Computed values

Q: What does PBE0-D3(BJ) give for the gas-phase reaction P(SiMe3)Cl2 → PCl2 + SiMe3?
A: The interatomic distance from phosphorus to the silicon atom of the leaving ligand in the reactant is 2.297 angstrom, the total Wiberg-Mayer bond index to the leaving ligand is 0.87, the relaxed bond stiffness (inverse compliance) of the bond being cleaved is 164 N/m, the Bader charge of the leaving ligand in the reactant is 0.66 e and the electronic bond dissociation energy without fragment relaxation is 283 kJ/mol.